Calculated properties

* Cs2ZnGe3S8 (space group P21/c): PBE0 (remark: it relaxed far from the starting structure) a-axis length 7.337 Å, b lattice parameter 17.067 Å, c-axis length 15.757 Å, β 120.97 °